When the recoil ejection of HfCl(OH2) from the surface of amorphous HfO2 with 6.7 OH per nm², then modified (added HCl: 3.3 per nm²) (kick along the outward normal to the group fragment of 1 Hf, 1 Cl, 1 O and 2 H as a whole, which has 5 Hf-O bonds to the surface and whose Hf lies 2.37 Å below the highest atom, 1.19 nm² cell at 0 K, one trajectory after a recoil of 11.6 eV) is calculated with r2SCAN molecular dynamics (remark: may be off, as the trajectory didn't conserve energy well; a learned potential made the glass), the angle of its flight from the normal (as the HfCl(OH)3 comes clear) is 27 degrees, the kinetic energy of its lateral motion (as the HfCl(OH)3 comes clear) is 0.15 eV, the kinetic energy of its rotation and vibration (as the HfCl(OH)3 comes clear) is 0.26 eV, the kinetic energy of the slab (as the HfCl(OH)3 comes clear) is 3.07 eV and the largest displacement in the slab (as the HfCl(OH)3 comes clear) is 3.76 Å.
When the recoil ejection of Cl from the surface of (100) face of Si0.5Ge0.5, 2×1 reconstructed and covered with one hydrogen per dimer atom, after gaining 3.3 HCl units per square nanometer (kick along the outward normal to the Cl atom, which has 1 Cl-Si bond to the surface and is outermost, 1.22 nm² cell at 0 K, one trajectory after a recoil of 4.246 eV) is calculated with r2SCAN molecular dynamics, the angle of its flight from the normal (as the Cl3Si comes clear) is 30 degrees, the kinetic energy of its lateral motion (as the Cl3Si comes clear) is 0.08 eV, the kinetic energy of its rotation and vibration (as the Cl3Si comes clear) is 0.50 eV, the kinetic energy of the slab (as the Cl3Si comes clear) is 0.17 eV and the largest displacement in the slab (as the Cl3Si comes clear) is 0.47 Å.